Simulation summary

[HSE06+D3(BJ)] BiSbSc₂Se₄Te₂ [Cm]: ΔEf = -1.08 eV/atom
[PET-OMat-S (machine-learned potential)] ordered Hf₀.₅Zr₂Ti₀.₅Sn [C2/m]: ΔEf = -0.32 eV/atom
[r2SCAN+SOC] ordered Hf₀.₅Zr₁.₅P [I4mm]: ΔEf = -1.07 eV/atom
[PET-MAD-S 1.6 (machine-learned potential)] Mg2SiSn [I4/mmm]: ΔEf = 0.06 eV/atom
[SCAN] SrAu2Cd [R-3m]: ΔEf = -0.68 eV/atom
[SCAN] VRuIr2O8 [Immm] (remark: doubtful: it includes the strain energy of another functional's geometry): ΔEf = -1.45 eV/atom
[SCAN+rVV10] STe₅Ti₃ [P3m1]: ΔEf = -0.89 eV/atom
[MACE-MPA-0 (machine-learned potential)] RuCoAl2 [Cmmm]: ΔEf = -0.64 eV/atom
[PBEsol] MgZn4SeS2Te2 [Cm]: ΔEf = -0.71 eV/atom
[HSE06] Cd4SSeTe2 [I-42m]: ΔEf = -0.66 eV/atom
[HSE06] strontium orthostannate [P2₁/m]: ΔEf = -2.25 eV/atom
[r²SCAN] C₃HfNbTi [Imm2]: ΔEf = -0.96 eV/atom
[PBEsol] Cd2SnSiAsSb3 [P1]: ΔEf = 0.02 eV/atom
[PET-OMat-S (machine-learned potential)] ClHSSr [P6₃mc]: ΔEf = -1.58 eV/atom
[PET-OMat-S (machine-learned potential)] AlSiY [Cmcm]: ΔEf = -0.46 eV/atom
[WC] ordered CsNaSe₀.₅Te₀.₅ [P4mm] (remark: doubtful: it includes the strain energy of another functional's geometry): ΔEf = -1.06 eV/atom